Simulation summary

Ag1 F6 Ir1 Mg1 (space group P-31c, #163) / r²SCAN / vibrational free energy at 50 K: 51 meV atom⁻¹ / vibrational free energy at 100 K: 48 meV atom⁻¹ / vibrational free energy at 200 K: 34 meV atom⁻¹ / vibrational free energy at 298 K: 11 meV atom⁻¹ / vibrational free energy at 600 K: -98 meV atom⁻¹ / vibrational free energy at 1000 K: -299 meV atom⁻¹
TeS2 (space group C2) / r²SCAN and r²SCAN+rVV10 (remark: signs depend on the cell's orientation) / purely electronic Pockels coefficient r22: -10.7 pm/V / purely electronic Pockels coefficient r61: 5.39 pm/V / purely electronic Pockels coefficient r12: 7.24 pm/V / purely electronic Pockels coefficient r43: -2.68 pm/V / purely electronic Pockels coefficient r32: -1.99 pm/V / purely electronic Pockels coefficient r63: 1.60 pm/V
lanthanum indate (LaInO₃) (space group Imma, #74), conduction electrons / r²SCAN + SOC / maximum power factor divided by relaxation time at 300 K: 2.9 ×10¹⁰ W/(m K² s) / maximum power factor divided by relaxation time at 600 K: 7.9 ×10¹⁰ W/(m K² s) / maximum power factor divided by relaxation time at 900 K: 14 ×10¹⁰ W/(m K² s)
CeMo6S8 (space group R-3) / r²SCAN / nearest-neighbour bond length d(Mo–S): 2.40 Å / nearest-neighbour bond length d(Ce–S): 2.79 Å
Ca1 O3 Sr2 (space group P-3m1, #164) / r²SCAN / highest longitudinal-optic (LO) polar mode frequency: 505 1/cm
Al12 W1 (space group Im-3, #204) / PBEsol + SOC / temperature coefficient of resistivity at 300 K: 0.40 % per K / specific electrical resistance at 77 K: 2.6 micro-ohm cm / 8 nm wire resistivity at 300 K along the best of three axes: 56 micro-ohm cm / current-weighted MFP at 300 K: 10 nm / Drude lifetime τD at T = 300 K: 15 fs / carrier thermal conductivity at 300 K according to the Wiedemann–Franz law: 28 W/(m·K)
L12 NbRh₃, Rh 3d core level, reference: rhodium, in space group 225 / r²SCAN / binding energy with respect to EF: 307.17 eV / BE shift: -0.03 eV / initial-state component of the XPS chemical shift: -0.19 eV / core-level shift due to final-state effects: 0.16 eV
Al2 Ca3 N4 (space group Pnna, #52), T = 300 K / r²SCAN / a-axis lattice thermal conductivity: 4.1 W/(m·K) / lattice thermal conductivity along the b axis: 5.2 W/(m·K) / LTC along the c-axis: 3.5 W/(m·K)
Fe1 Na3 O3 (space group P2₁/c, #14) / r²SCAN+U / averaged Na self-IFC: 64 N/m / averaged Fe self-IFC: 345 N/m / averaged O self-IFC: 165 N/m
Al4SbAs3 (space group P-43m), holes / HSE06 + SOC / 300 K Seebeck coefficient when doped to 1e+18 carriers per cubic centimeter: 465 uV/K / 300 K Seebeck coefficient when doped to 1e+19 carriers per cubic centimeter: 272 uV/K / 300 K Seebeck coefficient when doped to 1e+20 carriers per cubic centimeter: 112 uV/K / 300 K Seebeck coefficient when doped to 1e+21 carriers per cubic centimeter: 41 uV/K
cesium hexabromotungstate(IV) (Cs₂WBr₆) (space group Fm-3m, #225) / r²SCAN+U+rVV10 and HSE06 / high-frequency dielectric constant ε∞: 3.54 / ionic contribution to the dielectric constant: 2.12 / refractive index: 1.88 / refractive index anisotropy (Δn): 0.000 / reflectivity below the band gap: 0.094 / electronic contribution to the polarizability: 33.3 Å³ per formula unit
praseodymium indate (PrInO₃) (space group Pnma, #62) / r²SCAN / static dielectric constant κ: 20.2